First-principles data

Task: estimate the optB88-vdW//rev-vdW-DF2 result for HCOOH* → HCOO* + H* on Ru(0001) already carrying 2.9 × 10¹⁴ PF₃/cm² (cell cross-section 1.02 nm^2) (remark: the same calculation in rev-vdW-DF2 missed its lab check on clean surfaces' barriers; any barrier to entering the layer is left out).
Answer: apparent activation energy relative to the gas-phase reactant -0.64 eV

Task: estimate the optB88-vdW//rev-vdW-DF2 result for the bond-breaking step MoO₂Cl₂* → MoO₂Cl* + Cl* on oxygen-precovered molybdenum (110), 10.7 O nm⁻² (cell cross-section 1.12 nm^2) (remark: the same calculation in rev-vdW-DF2 missed its lab check on clean surfaces' barriers; the layer has a lower arrangement that the search missed; the saddle has no imaginary mode on a rigid slab; the layer rearranges into a higher form than its reference, and a lower one may exist; DFT didn't follow the whole path).
Answer: apparent activation energy relative to the gas-phase reactant -2.58 eV and transition-state energy relative to that on the clean surface, both referenced to the gas phase 1.90 eV